Simulation summary

Cu interstitial in a-ZnSnO3, charge state +1, EF at midgap, averaged over the lowest-energy site of each cell | DD-PBE0 on r2SCAN geometries (remark: not checked against measurements; a learned potential made the glass) | solution energy (against a free Cu atom): -3.62 eV
Ti$_2$N (space group P4$_2$/mnm, no. 136), Au substitutional on N, Δμ$_i$ ≤ 0 and vacancy E$_f$ ≥ 0 as the only bounds on the rich limits, no limits from other compounds | PBEsol on r2SCAN geometries (remark: not checked against measurements) | solution energy (Ti-rich, Au from bulk Au): 3.83 eV | solution energy (N-rich, Au from bulk Au): 8.25 eV
MoSi2 (space group I4/mmm, tetragonal), substitutional Li impurity at the Mo site (Li_Mo) | RPBE on r2SCAN geometries (remark: not checked against measurements; may not be converged with the cell's size) | solution energy (against bulk Li and bulk Mo): 2.59 eV
Mo3Al (space group Pm-3n, cubic), interstitial O (O_i), minimum-energy position, for H2O decomposing to dissolved O and free H2 | RPBE on rescaled r2SCAN geometries (remark: not checked against measurements) | solution energy (without zero-point energy): 2.73 eV | solution energy (with zero-point energy from r2SCAN): 2.55 eV
an extra Ir atom in amorphous ZrB2, relaxed from the largest voids, mean over sites | PBEsol on r2SCAN geometries (remark: not checked against measurements; a learned potential made the glass) | solution energy (against bulk Ir): -0.77 eV
amorphous SiOCN containing 11 atomic percent hydrogen (modeled as Si40O40N18C10H14), one H2 molecule, lowest-energy site in one cell, centered 2.63 Å from the nearest atom of the pristine glass, shortest H–H contact 2.58 Å | PBE0-D3(BJ) on r2SCAN+rVV10 geometries (remark: not checked against measurements; the glass is a bond-switching model) | solution energy (from the free gas, negative if bound): -0.16 eV
Al3Sc (space group Pm-3m), O trapped at a vacancy of Sc, O next to 3 Al, including the vacancy's formation, O taken from O2 gas, removed Sc referred to the pure element | r2SCAN (remark: not checked against measurements) | solution energy (without zero-point energy): -0.83 eV | solution energy (with zero-point energy): -0.79 eV
ZrB2 (space group P6/mmm, hexagonal), substitutional Ru impurity at the B site (Ru_B) | PBEsol on r2SCAN geometries (remark: not checked against measurements; may not be converged with the cell's size) | solution energy (against bulk Ru and bulk B): 5.92 eV
phosphosilicate glass with one P to eight Si (modelled as Si32P4O74), one Kr atom, at one cell's lowest site, centred 3.26 Å from the nearest atom of the undisturbed glass, closest contact Kr to O 3.29 Å | r2SCAN on r2SCAN+rVV10 geometries (remark: not checked against measurements; the glass is a bond-switching model) | solution energy (from the free gas, negative if bound): -0.05 eV
an extra Co atom in hydrogenated amorphous silicon nitride (SiN:H) with 20% H, charge -1, Fermi level at mid-gap, mean over cells' lowest sites | r2SCAN+rVV10 on r2SCAN geometries (remark: not checked against measurements; the glass is a bond-switching model) | solution energy (against bulk Co): 1.67 eV | solution energy (against a free Co atom): -3.22 eV
Rh interstitial in a-Ir45Ta55, seeded in the largest open-volume sites and relaxed, site-averaged | RPBE on r2SCAN geometries (remark: not checked against measurements; a learned potential made the glass) | solution energy (against bulk Rh): -0.45 eV | solution energy at the easiest hop's saddle (against bulk Rh): 0.92 eV
MoN (space group Pnma, orthorhombic), interstitial Ag (Ag_i) | r2SCAN (remark: not checked against measurements; the perfect host can distort, which makes this less sure; it pushes an atom of N off its site) | solution energy (against bulk Ag): 10.07 eV